DFT results

| crystal | space group | system | method | result |
|---|---|---|---|---|
| Y2Cu2Ga | Cmmm | - | r2SCAN | lattice constant a 4.122 Å; lattice constant b 13.50 Å; lattice constant c 3.571 Å; density 6.262 g/cm³; mean distance to the nearest neighbour 2.690 Å |
| LaYMnRh2 | Pmmm | - | r2SCAN | lattice constant a 4.199 Å; lattice constant b 5.963 Å; lattice constant c 8.534 Å; density 7.593 g/cm³; mean distance to the nearest neighbour 2.759 Å |
| Ir$_5$Ni$_3$ | I$\bar{4}$m2, No. 119 | - | r2SCAN | lattice constant a 3.711 Å; lattice constant c 15.07 Å; density 18.20 g/cm³; mean distance to the nearest neighbour 2.598 Å; shortest distance from Ni to its first shell of neighbours 2.591 Å; longest distance from Ni to its first shell of neighbours 2.673 Å |
| PtSSe | P3m1 | at 3 GPa | r2SCAN+D3(BJ) | lattice constant a 3.637 Å; lattice constant c 19.14 Å; density 9.273 g/cm³; mean distance to the nearest neighbour 2.438 Å; shortest distance from Se to its first shell of neighbours 2.476 Å; longest distance from Se to its first shell of neighbours 2.484 Å |